| compound | symmetry | method | bulk modulus [GPa] |
|---|---|---|---|
| CaLi | Pm-3m | PBEsol | 17 |